Calculated properties

crystal	system	method	remark	result
bare Si(100), with buckled dimers (p(2×2))	S atom (bonded to H and C, and to Si of the surface) of intact adsorbed BuSH, coverage 0.85 per nm²	r2SCAN ΔSCF on r2SCAN+rVV10 geometries	not checked against measurements	core-level S 2p3/2 binding-energy shift (relative to S bonded to H and C in gaseous BuSH) 0.34 eV; initial-state part of the S 2p3/2 shift (relative to S bonded to H and C in gaseous BuSH) 2.96 eV; final-state (screening) part of the S 2p3/2 shift (relative to S bonded to H and C in gaseous BuSH) -2.62 eV
In2O3(111) (bixbyite, hydroxylated, bridging OH: 3.4 nm⁻²)	S atom (in C2H5S; bonded to C, and to 2 In of the surface) of the adsorbed product of the step OH* + EtSH → SEt* + H2O, coverage 0.56 per nm²	r2SCAN ΔSCF on r2SCAN+rVV10 geometries	not checked against measurements; the product may have lower forms	core-level S 2p3/2 binding-energy shift (relative to S bonded to H and C in gaseous EtSH) -3.05 eV; initial-state part of the S 2p3/2 shift (relative to S bonded to H and C in gaseous EtSH) -0.66 eV; final-state (screening) part of the S 2p3/2 shift (relative to S bonded to H and C in gaseous EtSH) -2.39 eV